DFT results

## Cu2BeSiTe4 (I-4, No. 82)
r²SCAN results
optical permittivity ε_opt: 10.47

## Zn2GeS4 (I-42m, No. 121)
B3LYP results
remark: without LO-TO splitting
highest phonon wavenumber at q = 0 (without LO–TO splitting): 379 cm⁻¹

## AgGaSnS4 (I-4, No. 82)
r²SCAN results
density: 4.15 g/cm^3
energy above the convex hull of competing phases: 26 meV per atom
cohesive energy (E_coh): 3.52 eV atom⁻¹

## SrRh5As2 (Immm, No. 71)
r²SCAN results
density: 9.27 g/cm^3
energy above the convex hull of competing phases: 28 meV per atom
cohesive energy (E_coh): 4.90 eV atom⁻¹
total DOS at the Fermi energy: 0.51 per eV per atom

## trimanganese silicide (Fm-3m, No. 225)
r²SCAN results
Ep,mid/Ep,max of the three principal plasma energies: 1
solar-weighted absorptance of a planar surface: 50 %
visible light transmittance of a film 200 nm thick: 0.00 %
negative of the ratio of the real to the imaginary part of the permittivity at 555 nm: 0.00
optical reflectivity at a wavelength of 555 nm: 45 %
polarization contrast in reflectance at 555 nm: 0 points

## Ta2V3Ge (P6_3/mmc, No. 194)
r²SCAN results
E_form: -0.29 eV atom⁻¹

## Sr4TlSn3 (Pmm2, No. 25)
r²SCAN results
modulus of rigidity (G): 24 GPa
elastic modulus (E): 58 GPa

## YInSn2 (Cmmm)
r²SCAN results
average volume per atom: 26.7 Å³/atom

## MgInGaSe4 (I-4, No. 82), temperature: 300
Boltzmann equation in PET-MAD, on a structure that the potential relaxed and DFT didn't results
MLIP-BTE fraction of phonon thermal conductivity arising from intermode tunneling at room temperature: 1.00 %
4-phonon scattering normalised by total scattering for heat-transporting modes at room temperature (phonon Boltzmann equation, MLFF): 9.0 %
phonon mean free path at 50% cumulative lattice thermal conductivity at room temperature (BTE, machine-learning potential): 88.3 nm
a-axis lattice thermal conductivity at room temperature (BTE, machine-learned potential): 5.05 W/mK
lattice contribution to the thermal conductivity along b at room temperature (Boltzmann transport, ML interatomic potential): 5.05 W/mK
κph ∥ c (300 K, BTE, ML potential): 7.32 W/mK

## CaNiGa4 (Cmcm)
G0W0 from r2SCAN results
G0W0 electron lifetime at 2 eV: 12.8 fs
single-shot GW inelastic MFP of excited electrons at 2 eV: 8.7 nm
single-shot GW inelastic MFP of excited electrons at 5 eV: 1.2 nm
τh at 2 eV (G₀W₀): 7.2 fs
G0W0 hole inelastic mean free path at 2 eV: 1.2 nm

## Bi2SiO5 (Cmc21)
ensemble Monte Carlo (on r2SCAN's valleys corrected by HSE06) results
remark: with couplings borrowed from higher states
electron vd,max (600 K): 0.836 10⁷ cm/s
field E at which electron vd reaches 90% of v_max at 600 K: 780 kV/cm
μe along the field (Monte Carlo, 600 K): 12 cm²/(V s)
mean electron energy ⟨E⟩ (F = 100 kV/cm, T = 600 K): 0.079 eV
average electron velocity over the first 50 nm at 100 kV/cm and 600 K: 0.11 10⁷ cm/s
drift velocity of electrons at 600 K in an electric field of 100 kV/cm: 0.11 10⁷ cm/s

## BiIrTe (P2_13, No. 198)
strained cells' stresses (r2SCAN) results
longitudinal elastic constant cl (input to AMSET): 220 GPa

## Cd3MnTe4 (Pmm2, No. 25)
r²SCAN results
phonon mean-free-path at a normalised accumulated thermal conductivity of 0.5 at room temperature (Peierls–Boltzmann equation, r²SCAN): 204.1 nm
4ph scattering rate Γ_4ph normalised by the total rate for heat-carrying modes at room temperature (BTE with r2SCAN force constants): 28.2 %
κL(isotopically pure)/κL(natural) − 1 (r2SCAN, 300 K): 1.05 %

## Hg3SbBr2Cl (Pm, No. 6)
r2SCAN+rVV10 results
E_form: -0.42 eV atom⁻¹

## Hg3BeTe4 (110) surface (P-43m, No. 215)
r²SCAN results
γ_surf: 0.18 J m⁻²

## In3AsSe3 (21-31) surface (R3m, No. 160)
r2SCAN+rVV10 results
γ_surf: 0.38 J m⁻²